Calculated properties

orthorhombic CNNbTa in Pmm2, +2% uniaxial strain along [010] / PET-OMat-S (machine-learned potential) / total energy per atom referenced to zero strain 9.194 meV atom⁻¹ / uniaxial stress (tension positive) 12.82 GPa
orthorhombic GeO<sub>6</sub>Si<sub>2</sub> in C222, +2% biaxial strain in the (100) plane, other dimensions held / rigid-ion Morse (force field) / total energy per atom referenced to zero strain 10.56 meV atom⁻¹ / mean in-plane stress (negative in compression) 5.497 GPa
tetragonal CuMnSb in I-4m2, -1% biaxial strain in the (100) plane / MACE-MPA-0 (machine-learned potential) / total energy per atom referenced to zero strain 1.145 meV atom⁻¹ / mean in-plane stress (negative in compression) -0.986 GPa
orthorhombic Mg<sub>3</sub>Se<sub>2</sub>SnTe<sub>2</sub> in Pmmm, +0.75% uniaxial strain along [001] / PET-OMAD-S (machine-learned potential) / total energy per atom referenced to zero strain 0.324 meV atom⁻¹ / uniaxial stress (tension positive) 0.610 GPa
cubic ordered Ba<sub>0.5</sub>Sr<sub>0.5</sub>HfO<sub>3</sub> in Fm-3m, +3% biaxial strain in the (001) plane / DFT-PBEsol / total energy per atom referenced to zero strain 28.02 meV atom⁻¹ / mean in-plane stress (negative in compression) 10.13 GPa
orthorhombic Si<sub>8</sub>Ti<sub>3</sub>V in C222, +2% biaxial strain in the (001) plane, other dimensions held / CHGNet 0.3.0 (machine-learned potential) / total energy per atom referenced to zero strain 8.920 meV atom⁻¹ / mean in-plane stress (negative in compression) 5.045 GPa
Cl<sub>2</sub>Cu, 2D sheet, +3% uniaxial strain in its plane, at right angles to a shortest lattice vector / SevenNet-0 (machine-learned potential) / total energy per atom referenced to zero strain 0.712 meV atom⁻¹ / uniaxial stress as force per unit width (positive for tension) 0.188 N/m
orthorhombic ordered RbCl<sub>0.6</sub>Br<sub>0.4</sub> in Immm, +0.5% biaxial strain in the (001) plane / DFT-PBEsol / total energy per atom referenced to zero strain 0.013 meV atom⁻¹ / mean in-plane stress (negative in compression) 0.134 GPa
Y2InGaO6 in P-6m2, -1% uniaxial strain along [1-100] / PET-OMat-S+D3(BJ) (machine-learned potential) / total energy per atom referenced to zero strain 0.615 meV atom⁻¹ / uniaxial stress (tension positive) -1.502 GPa
Ag3Cu3Sn2 in Pm, -0.8% uniaxial strain along [001] / PET-OMat-S (machine-learned potential) / total energy per atom referenced to zero strain 0.144 meV atom⁻¹ / uniaxial stress (tension positive) -0.358 GPa
InGaAl4N6 in P3m1, +0.8% biaxial strain in the (11-20) plane / MACE-MPA-0+D3(BJ) (machine-learned potential) / total energy per atom referenced to zero strain 1.506 meV atom⁻¹ / mean in-plane stress (negative in compression) 2.678 GPa
monoclinic Cu<sub>2</sub>N<sub>2</sub>Sr in P2/m, +0.75% biaxial strain in the (010) plane / SevenNet-0 (machine-learned potential) / total energy per atom referenced to zero strain 0.817 meV atom⁻¹ / mean in-plane stress (negative in compression) 1.221 GPa